Calculated properties

Te-Ge-Ga glass (37 at.% Ge and 6 at.% Ga, balance Te) was studied in r²SCAN+rVV10 (remark: a learned potential made the glass), where its mass density equals 5.50 g cm⁻³.